Task: estimate the DFT (r2SCAN) result for LiCu<sub>2</sub>P<sub>2</sub> in #139.
Answer: energy below which phonons contribute half of the electrical resistivity at 77 K 14 meV

Task: estimate the r²SCAN+U result for CrV2MoO6 in R3.
Answer: maximum phonon frequency 674 1/cm, highest zone-center longitudinal optical phonon frequency 666 1/cm, arithmetic mean of the phonon frequencies 385 1/cm, equivalent Debye temperature for the first phonon frequency moment 738 K, widest phononic band gap 17 1/cm and zero-point energy (ZPE) 71.6 meV atom⁻¹

Task: estimate the r²SCAN+rVV10 and r²SCAN result for ZnIn2Se2S2 in P1 (remark: signs depend on the cell's orientation).
Answer: piezoelectric strain tensor component d<sub>11</sub> -1.5 pC/N, piezoelectric strain tensor component d<sub>12</sub> 0.8 pC/N, piezoelectric strain tensor component d<sub>13</sub> 0.5 pC/N, piezoelectric strain tensor component d<sub>14</sub> 7.2 pC/N, piezoelectric strain tensor component d<sub>15</sub> -2.3 pC/N and piezoelectric strain tensor component d<sub>16</sub> 0.3 pC/N

Task: estimate the HSE06 + spin-orbit coupling result for n-type carriers in AuBr in #138.
Answer: (S²σ/τ)_max at T = 300 K 18 ×10¹⁰ W/(m K² s), (S²σ/τ)_max at T = 600 K 46 ×10¹⁰ W/(m K² s) and (S²σ/τ)_max at T = 900 K 67 ×10¹⁰ W/(m K² s)

Task: estimate the DFT (r2SCAN) result for the Ta 4f core level of θ-TaN in P-6m2 (reference: tantalum, in space group 229).
Answer: binding energy relative to the Fermi level 23.53 eV, ΔBE 1.93 eV, initial-state CLS 1.41 eV and screening contribution to the core-level shift 0.53 eV

Q: What does r²SCAN+U give for CoSnTeO<sub>6</sub> in #163 (calculated at 600 K)?
A: The κ<sub>lat</sub> is 4.0 W/mK, the lattice contribution to thermal conductivity in the isotopically pure limit is 4.0 W/mK, the lattice thermal conductivity at a crystallite size of 100 nm is 3.2 W/mK, the lattice component of thermal diffusivity is 1.2 mm²/s, the C<sub>V</sub> per unit volume is 3.26 MJ/(m³ K) and the C<sub>v</sub>-weighted anharmonic phonon linewidth as % of frequency is 2.6.

Task: estimate the DFT (r2SCAN) result for Sr3WO6 in R-3.
Answer: maximum phonon frequency 788 1/cm, arithmetic mean of the phonon frequencies 310 1/cm, equivalent Debye temperature for the first phonon frequency moment 594 K, widest phononic band gap 89 1/cm, zero-point energy (ZPE) 57.6 meV atom⁻¹ and c<sub>V</sub>(298 K) 0.372 J g⁻¹ K⁻¹

Task: estimate the r²SCAN + spin-orbit coupling result for tetragonal Mg<sub>2</sub>CoH<sub>5</sub> (remark: The undoped crystal's own electrons and holes change the coefficient by 10 μV/K or more up to 10¹⁹ per cm³ at 600 K and up to 10²⁰ at 900 K, and the second set's often at heavier doping and lower temperature too. Those values, of which some even have their sign reversed, hang on the gap, and on giving electrons and holes the same relaxation time. r2SCAN usually makes a gap too narrow. HSE06 gives these bands a gap of 1.32 eV).
Answer: Seebeck coefficient α at 300 K without doping -400 μV/K, Seebeck coefficient α at 600 K without doping -218 μV/K and Seebeck coefficient α at 900 K without doping -166 μV/K

Q: What does DFT (r2SCAN) give for GdRuO<sub>4</sub> in #2?
A: The u<sub>rms</sub>(O) along a at 298 K is 0.079 Å, the O rms displacement from equilibrium along b, ⟨u_b²⟩^(1/2), at 298 K is 0.078 Å and the √⟨u_c²⟩ of O at 298 K is 0.086 Å.

Q: What does DFT (r2SCAN) give for Sr2CoO4 in I4/mmm?
A: The magnetic moment is 0.29 μ_B/atom.

Task: estimate the DFT (r2SCAN) result for ZnAl<sub>2</sub>SiO<sub>6</sub> in #15 (calculated at 300 K).
Answer: median mean free path of heat carriers 19 nm, median group speed of heat-conducting phonon modes 3.0 km s⁻¹ and median lifetime of heat-carrying phonons 6.3 ps

Task: estimate the r²SCAN+U+rVV10 result for KFeH<sub>4</sub>P<sub>4</sub>O<sub>14</sub> in #2.
Answer: volume per atom 11.2 Å³ per atom